Calculated properties

tetragonal Y4ScSb5 in I4/m was studied in HSE06, where its calculated band gap equals 0.0 eV.
Within PBEsol, a (100)-oriented film of Pd8SbTe2 (about 7 Å thick (on the ordered crystal's own axes), with Se for the outermost Te) is found to have a calculated band gap of 0.0 eV.
Within HSE06, monoclinic Ti5Nb2(001) in C2/c (5.4 Å film) is found to have a calculated band gap of 0.0 eV.
Within HSE06, rhombohedral Mg2Cd2Se3Te(11-20) in R3m (8.7 Å film) is found to have a calculated band gap of 2.5 eV.
monoclinic AuAsO3(100) in C2/m (9.7 Å film) was studied in HSE06, where its calculated band gap equals 0.9 eV.
Within HSEsol, a (010)-oriented film of Au4CuGa (about 11 Å thick ({001} on the underlying tetragonal axes), with Pt for the outermost Au) is found to have a calculated band gap of 0.0 eV.
monoclinic PtSeTe(010) in C2/m (6.0 Å film) was studied in HSE06, where its calculated band gap equals 0.0 eV.
monoclinic AgAuO2 in P2_1/m was studied in BEEF-vdW (remark: doubtful: so small a gap may close between the k-points), where its calculated band gap equals 0.0 eV.
tetragonal Ta4Ru(110) in I4/m (15.3 Å film) was studied in r2SCAN, where its calculated band gap equals 0.0 eV.
Within LDA, a (010) film of Au6Ag5Sn (about 9 Å thick ({11-20} on the underlying hexagonal axes), with Li for the outermost Ag) is found to have a calculated band gap of 0.0 eV.
Within HSE06, the (100) surface of LaCu2P2 in P4/nmm (6.3 Å film) is found to have a calculated band gap of 0.0 eV.
orthorhombic BaSn2O3(001) in Imma (15.4 Å film) was studied in HSE12, where its calculated band gap equals 1.8 eV.
A sheet of AgC2S2O6F6 in P-1 (1 layer) was studied in HSE06+D3(BJ), where its calculated band gap equals 0.0 eV.
Within rMS-RPBEl, Sn2SiGeTe6 in P31m is found to have a calculated band gap of 0.0 eV.
The (11-20) surface of Cd5S3Te2 in R3m (6.4 Å film) was studied in PBEsol, where its calculated band gap equals 1.6 eV. In the lab, CdS0.6Te0.4 (alloy) shows an optical gap of 1.54 eV (film, direct allowed transition, Tauc plot).
The (100) surface of Sr3Al2Sn2 in Immm (4.5 Å film) was studied in PBEsol, where its calculated band gap equals 0.0 eV.
orthorhombic NbMoW6 in Pmmm was studied in HSE06, where its calculated band gap equals 0.0 eV.
Within HSE06, tetragonal TaPdZn2(110) in P4/mmm (4.1 Å film) is found to have a calculated band gap of 0.0 eV.
Within HSE06, the (110) surface of Mg2TiAu3 in P4/mmm (8.9 Å film) is found to have a calculated band gap of 0.0 eV.
trigonal As (arsenic) in P-3m1 was studied in rVV10, where its calculated band gap equals 0.0 eV. When As (amorphous) is measured, the band gap is 1.18 eV (300 K).
tetragonal Ga2BiSb in P-4m2 was studied in HSE06, where its calculated band gap equals 0.0 eV.
Within HSE06, hexagonal NbNi2(10-10) in P6_3/mmc (4.1 Å film) is found to have a calculated band gap of 0.0 eV.
Within r2SCAN, tetragonal Ni6SnTe2(100) in I4mm (5.6 Å film) is found to have a calculated band gap of 0.0 eV.
Within DSH, Ga2Se3 in I41md is found to have a calculated band gap of 3.3 eV. In experiments on Ga2Se3 (β, Cc), the band gap is 1.98 eV (300 K, indirect, optical absorption).